Simulation summary

When a near-interface Se vacancy with one extra O atom in the a-Al2O3/1L WSe2 stack (1.6 Å into the monolayer WSe2 from interface 1) is calculated with r²SCAN+rVV10 (remark: one site in one model; one charge is only metastable; includes a wider rearrangement of the stack; an unsure charge correction; the same calculation in HSE06 missed its lab check), the (-2/-3) charge transition level above the VBM of monolayer WSe2 is 1.75 eV.